CoCu4In (space group #216) by PBEsol (remark: not the ground state) => single-crystal elastic constant C44 60.16 GPa, maximum atom-resolved spin moment 1.115 μB, Poisson's ratio (Voigt–Reuss–Hill average) 0.347, polycrystalline longitudinal sound velocity 4.801 km/s, vt (polycrystal) 2.322 km/s, ΘD (elastic) 332.2 K
BeO (space group I4/m), +1.5% biaxial strain in the (001) plane by PBEsol => E_strained − E_unstrained 3.916 meV atom⁻¹, avg. in-plane stress (+ = tension) 5.457 GPa
Cu5In (space group #12), (001)-plane biaxial strain: +1.5% by PBEsol => V/N 13.1 Å³/atom
In2Ge2ScGaS6 (space group #5) by r2SCAN => computed Eg 0.47 eV
InSb2 (space group P-3m1) by r2SCAN => V/N 28.9 Å³/atom
strontium nitride fluoride (Sr2NF) (space group #227) by LDA => me* 0.37 m_0
LaFBr2 (space group P63/mmc), -1.5% uniaxial strain along [11-20] by PBEsol+D3(BJ) (remark: doubtful: it relaxed to a cell whose proportions differ from the given one's by over 8%) => E_strained − E_unstrained 1.452 meV atom⁻¹, uniaxial stress (+ tensile, − compressive) -1.331 GPa
NbOsSb (space group #216) by RPA@r2SCAN => formation energy per atom -0.32 eV per atom